Simulation summary

B4 Ir4 Y1 in No. 86, S(B), 1 in 16
functional: r²SCAN
substitution energy E_sub: 1.2 eV

Br1 Lu1 S1 in No. 59, P(S), 1 in 8
functional: r2SCAN+D3(BJ)-ATM
remark: doubtful: it includes the strain energy of another functional's geometry
substitution energy E_sub: 3.5 eV

C11b Cr2Al in I4/mmm, W substituting for Cr, 1 in 18
functional: SCAN+rVV10
remark: doubtful: it includes the strain energy of another functional's geometry
substitution energy E_sub: 0.3 eV

CaSc2Pt3 in P4/mmm, Co substituting for Pt (14-fold site), 1 in 12
functional: GGA-PBEsol
substitution energy E_sub: 1.8 eV